Simulation summary

Crystal	Symmetry	Theory	Remark	Net moment [μB per atom]	measured
orthorhombic CoGaAl intermetallic	Imma	r²SCAN	-	0.00	-
trigonal Bi2Ge2Mg	P3m1	r2SCAN+rVV10	-	0.00	-
tetragonal KO9RuSr2Tc2	I4/mmm	HSE	-	0.00	-
orthorhombic Sn3O5 (tin oxide)	Pmn21	r2SCAN+rVV10	-	0.00	-
orthorhombic AuO2PSr3	Pmm2	r²SCAN	-	0.00	-
orthorhombic B3H11Li2	Cmmm	r²SCAN	-	0.00	-
monoclinic Au2GeMoO6	C2/m	r²SCAN	-	0.00	-
triclinic Ag2CF6O2Ru	P-1	r2SCANh	the magnetic order is undecided	0.00	-
tetragonal beta-Bi2O3	-	r2SCAN+rVV10	-	0.00	-
tetragonal BaHfO4	P42/mmc	r2SCAN+U	-	0.00	-
monoclinic N2O7Ti	C2/c	r2SCAN+rVV10	-	0.00	-
Cs3W2Br9	P63/mmc	HSEsol	-	0.00	-
orthorhombic F2Ru3Se5	Pca21	r2SCAN+rVV10	-	0.00	-
tetragonal Cu2NiIn intermetallic	P4mm	r²SCAN	-	0.00	-
tetragonal CrTe (chromium telluride)	P4/nmm	r2SCAN+rVV10	the magnetic order is undecided	2.00	CrTe (P63/mmc): saturation moment per atom = 1.25 μB
hexagonal WMn2 intermetallic	P63/mmc	r²SCAN	-	0.00	-